{"compound": "HfZrO4", "space_group": "Pc", "system": "Ga on Hf's site next to Ti on Hf's site, an ordered alloy, in its lowest form at each charge", "method": "HSE", "remark": "the pair may not be bound; the supercell may bias an open shell's anisotropy; its two charges lie on unlike sites or axes; not checked against measurements", "thermodynamic transition level ε(-1/-2) relative to the valence band maximum at a hydrostatic volumetric strain of -1.5% [eV]": 4.036, "thermodynamic transition level ε(-1/-2) relative to the valence band maximum at a hydrostatic volumetric strain of +1.5% [eV]": 3.937, "CTL (-1/-2) referenced to the valence band edge, -2% in-plane biaxial strain on (001) [eV]": 4.041, "CTL (-1/-2) referenced to the valence band edge, +2% in-plane biaxial strain on (001) [eV]": 4.004, "Fermi level above E_V at which the stable charge state changes between -1 and -2, at -1% strain under uniaxial stress along [100] [eV]": 3.942, "Fermi level above E_V at which the stable charge state changes between -1 and -2, at +1% strain under uniaxial stress along [100] [eV]": 4.018}
{"compound": "amorphous ZrSiO₄ with one added Ag atom", "system": "defect charge -1, energetically preferred site of each cell, arithmetic mean over cells", "method": "r²SCAN", "remark": "this method missed its lab check; a learned potential made the glass", "shortest Ag–X distance (X = any atom) [Å]": 2.47}
{"compound": "zinc monoxide", "system": "silver substitutional on zinc paired with a silicon substitutional on zinc, charge +2, spin 1/2, about C1 symmetry, nucleus: O with 3 Zn at 1.95 to 2.00 Å and 1 Ag at 2.13 Å, 2.13 Å from the atom with the most spin", "method": "HSE", "a_iso(¹⁷O) [MHz]": -51.1, "axial component of the ¹⁷O hyperfine tensor, (A∥ − A_iso)/2 [MHz]": -40.6, "quadrupolar coupling constant χ of oxygen-17 [MHz]": -4.34, "EFG asymmetry (V_xx − V_yy)/V_zz": 0.10, "integrated spin magnetization in the atom's Voronoi volume [electrons]": 0.243, "s-projected spin magnetization within the atom's PAW sphere [electrons]": 0.008}
{"compound": "amorphous In-Ga-Zn-O (In:Ga:Zn = 5:1:3)", "system": "O atom (bonded to 1 In and 2 Ga; 2.80 Å from the defect) at interstitial H (charge +1; as a hydroxyl; nearest metals Ga at 2.3 Å, In at 2.5 Å, Ga at 2.8 Å, In at 2.9 Å and Zn at 3.0 Å)", "method": "HSE06 on r2SCAN geometries", "remark": "such values missed their lab check; a learned potential made the glass; includes a lasting rearrangement of the glass", "¹⁷O QCC (C_Q) [MHz]": 4.51}
{"compound": "bare Au(111)", "system": "ordered monolayer of the amine C4H11N (R-NH2 → RNH2*, R = butyl), 4.58 molecules per nm², 1 per cell", "method": "rev-vdW-DF2", "remark": "this kind of calculation missed its lab check; without the herringbone reconstruction", "adlayer thickness from the outermost atom of the uncoated surface to that of the adsorbates, disregarding hydrogen [Å]": 6.7}
{"compound": "diamond (carbon)", "system": "lithium on a lattice site, total spin moment of 2 μB in the -1 charge state and 1 μB in the -2 charge state", "method": "HSE", "remark": "such energies were too low in their lab check", "classical (Franck-Condon) emission energy for radiative electron capture at charge -1 [eV]": 1.81, "E_opt (vertical), electron photoionization to the conduction band from charge -2 [eV]": 2.16, "vertical emission energy for radiative hole capture at charge state -2 [eV]": 3.13, "optical ionization energy (vertical) for hole detrapping from charge -1 [eV]": 3.48}
{"compound": "AlSc", "space_group": "Pm-3m, cubic", "system": "vacancy-assisted niobium migration, substitutional on the Al site, paired with V_Al", "method": "optB86b-vdW on r2SCAN geometries", "remark": "the same calculation in r2SCAN missed its lab check; the whole cell distorts, so it may depend on the cell's size; an upper bound", "diffusion activation energy at constant vacancy concentration [eV]": 2.79}
{"compound": "Al₃Ru₂", "space_group": "I4/mmm, tetragonal", "system": "vacancy-assisted nickel migration, substitutional on the Ru site, paired with V_Ru", "method": "RPBE on r2SCAN geometries", "remark": "the same calculation in r2SCAN missed its lab check; an upper bound", "diffusion activation energy at constant vacancy concentration [eV]": 2.83}
{"compound": "wurtzite AlN", "space_group": "P63mc", "system": "Y on Al's site next to Zr on Al's site, charge -1, spin 1, about Cs symmetry, nucleus: Al with 4 N at 1.88 to 1.90 Å, 5.41 Å from the atom with the most spin, mean of 2 alike", "method": "DD-PBE0 on HSE06 geometries", "remark": "sensitive to the k-mesh", "quadrupole coupling constant C_Q(²⁷Al) [MHz]": 1.71, "integrated spin magnetization in the atom's Voronoi volume [electrons]": 0.002}
{"compound": "amorphous InGaZn₄O₇ capped with amorphous Al₂O₃", "system": "O atom (bonded to 1 H at 0.97 Å and 2 Al at 1.87 to 1.88 Å; bonded to the added H; 2.7 Å into the amorphous Al2O3 from the interface) at an O vacancy with added 2 H (charge +4; 1.6 Å into the amorphous Al2O3 from the interface) in a stack", "method": "HSE06 ΔSCF", "remark": "atoms' shifts narrowly missed their lab check; one small model of the interface; includes a wider rearrangement of the stack; atoms move off their sites; the passivant doesn't stay bonded at the defect", "O 1s binding energy shift relative to the average inside the defect-free amorphous Al₂O₃ [eV]": 2.53}
{"compound": "reaction Ir(C2H4)2(Cp)* → Ir(cyclo[CCHCHCHCH])(C2H4)2* + H* on Si-terminated IrSi(011) (axes b < a < c)", "method": "r2SCAN+rVV10//rev-vdW-DF2", "remark": "the same calculation in rev-vdW-DF2 missed its lab check; the barrier may be far too high, as the path may not begin at the reactant's lowest pose", "E_a from the adsorbed reactant [eV]": 1.40}
{"compound": "B atom occupying an Cu site in amorphous Cu₅₀Zr₅₀", "system": "averaged over sites", "method": "r²SCAN", "remark": "not checked against measurements; a learned potential made the glass", "substitutional defect formation energy (bulk B and bulk Cu reservoirs) [eV]": -0.28}
{"compound": "amorphous In-Ga-Zn-O (In:Ga:Zn = 10:1:1)", "system": "O atom (bonded to 3 In and 1 Zn; 3.10 Å from the defect) at an O vacancy (charge +2; the missing O was bonded to 2 In and 1 Zn; nearest metals Zn at 1.9 Å, In at 2.2 Å, In at 2.3 Å, In at 3.2 Å and In at 3.5 Å)", "method": "r²SCAN", "remark": "not checked against measurements; a learned potential made the glass; without the cell's charged background, about 0.2 eV higher per unit of positive charge; with the core hole its sign may differ", "initial-state chemical shift of the O 1s binding energy from its mean in the defect-free film [eV]": 0.39, "initial-state chemical shift of the O 1s XPS binding energy from the same atom's defect-free value [eV]": 0.02}
{"compound": "bilayer of α-In2Se3-type Al2Te3 (fourfold side down) sliding from AbBcA BcCaB to AbBcA CaAbC stacking", "system": "atomic planes listed from the bottom, A/B/C for anions and a/b/c for cations", "method": "HSE06-D3(BJ) on r2SCAN+rVV10 geometries", "remark": "not checked against measurements; rough, as the gap is nearly or fully closed", "change in the electrostatic potential offset (upper vacuum plateau minus lower) [mV]": 11.5, "reversible 2D polarisation P_⊥ (half the absolute change in perpendicular dipole moment per unit area) [pC/m]": 0.051}
{"compound": "amorphous In-Zn oxide (In:Zn = 1:5)", "system": "Zn atom (bonded to 4 O; 3.12 Å from the defect) at interstitial H (charge -1; as a hydroxyl; nearest metals Zn at 2.3 Å, Zn at 2.3 Å, Zn at 2.5 Å, Zn at 2.5 Å and In at 2.6 Å)", "method": "LAK on r2SCAN geometries", "remark": "such values missed their lab check; a learned potential made the glass; it may ionize in a larger cell; metals trap two of the electrons, and in HSE06 such forms are almost never as stable as charge +1", "C_Q(⁶⁷Zn) [MHz]": 37.0}
{"compound": "zirconium(III) nitride", "space_group": "Fm-3m, cubic", "system": "B randomly substituted for N, mean over directions with stationary atoms, defect-to-lattice-site ratio 12.0:100, or 24% of the nitrogen positions", "method": "PBEsol + Kubo-Greenwood", "ρ_res [uOhm cm]": 32.8, "ratio of residual resistivity ρ_0 to defect content [μΩ cm per % of sites]": 2.7}
{"compound": "VC", "space_group": "Fm-3m", "system": "O trapped at a vacancy of C, O next to 6 V, including the vacancy's formation, O taken from O2 gas, removed C referred to the pure element", "method": "PBEsol on rescaled r2SCAN geometries", "remark": "not checked against measurements; run without spin, though r2SCAN would give the crystal moments", "energy of solution ΔE_sol (ZPE not included) [eV]": -3.20, "zero-point-corrected dissolution energy (zero-point term from r²SCAN) [eV]": -3.19}
{"compound": "ZnMgSe₂", "space_group": "P-4m2, tetragonal", "system": "boron substitutional on selenium, atomically ordered alloy", "method": "HSE", "remark": "the host's gap may be too narrow", "charge-state transition level (0/-1) referenced to the VBM [eV]": 1.50, "charge-state transition level (0/-1) under the CBM [eV]": 1.44}
{"compound": "NH₂/NH-terminated β-Si₃N₄(0001) (6.0 NH₂ nm⁻², 6.0 NH nm⁻²)", "system": "reaction N-H* + Ni(iPr-amd)2 → N-Ni(iPr-amd)* + HiPr-amd (first ligand exchange; iPr-amd = N,N'-diisopropylacetamidinato), periodic surface cell, 1.50 nm²", "method": "RPBE//r2SCAN+rVV10", "remark": "not checked against measurements", "adsorption energy of the reactant before it reacts (negative values mean binding) [eV]": 0.49, "reaction energy at the most stable site found, from separated reactants to separated products [eV]": 0.62, "pre-desorption reaction energy, from separated reactants to adsorbed products [eV]": 2.46}
{"compound": "O dangling bond with a single Si backbond near the SiO₂/Si-strained Si₀.₅Ge₀.₅(001) interface", "system": "5.3 Å into the amorphous SiO2 from interface 1, total charge 0, reaction: O-H + H′2 → O-H′ + HH′", "method": "r2SCAN+rVV10", "remark": "one path at one site in one model; the products have a lower arrangement; the same calculation in HSE06 missed its lab check", "final-state energy relative to the isolated neutral passivated site and gas-phase H₂ [eV]": -0.02}
{"compound": "cyclo[CH2CH2CH2CH2CH2CH2CH2CH] adsorbed on Al/Cu-terminated η2-CuAl(001) (axes b < c < a)", "method": "RPBE//rev-vdW-DF2", "remark": "the same calculation in rev-vdW-DF2 missed its lab check", "formation energy w.r.t. CH₄(g) + H₂(g) [eV]": 7.42}
{"compound": "CH₃C(CH₂)NH₂* dissociating to CH₃C(CH)NH₂* + H* on Al/Cu-terminated θ-CuAl₂(101)", "method": "harmonic transition-state theory on r2SCAN+rVV10//rev-vdW-DF2", "remark": "the same calculation in rev-vdW-DF2 missed its lab check on barriers", "decadic logarithm of the forward rate coefficient in s⁻¹ at 200 °C": 3.4, "decadic logarithm of the forward rate coefficient in s⁻¹ at 300 °C": 5.2, "decadic logarithm of the forward rate coefficient in s⁻¹ at 400 °C": 6.4, "base-10 logarithm of the per-site reverse rate constant in s⁻¹ at 300 °C and unit coverages": 3.6, "log10 of the reactive sticking probability at 300 °C": -1.7}
{"compound": "a-Ga₂O₃", "system": "Ga atom (bonded to 5 O; 3.03 Å from the defect) at interstitial H (charge +1; as a hydroxyl; nearest metals Ga at 2.4 Å, Ga at 2.5 Å, Ga at 2.8 Å, Ga at 3.0 Å and Ga at 3.1 Å)", "method": "r²SCAN", "remark": "not checked against measurements; a learned potential made the glass; includes a lasting rearrangement of the glass; without the cell's charged background, about 0.2 eV higher per unit of positive charge; with the core hole its sign may differ", "initial-state chemical shift of the Ga 1s binding energy from its mean in the defect-free film [eV]": -0.02, "initial-state chemical shift of the Ga 1s XPS binding energy from the same atom's defect-free value [eV]": 0.26}
{"compound": "isolated TiO₂(101) slab of 6 cation layers cleaved from bulk anatase (I41/amd)", "system": "p(2×1), clean surfaces, 1 substitutional Be at Ti sites with 1 O vacancy per 39 Å² cell, dopants in the middle of the film", "method": "one-shot HSE06 on r2SCAN+rVV10 orbitals and geometries", "remark": "not checked against measurements; one-shot gaps come out too wide in this compound; the k-mesh can miss a band edge", "E_EA on the high-vacuum-level side of the film [eV]": 4.26, "electron affinity (E_vac − E_C), lower-E_vac surface [eV]": 4.08, "calculated bandgap energy (counting any surface states) [eV]": 4.2}